Simulation summary

orthorhombic Tb₃FeB₇ (space group Cmcm) by GGA-PBE -> energy of formation -0.57 eV per atom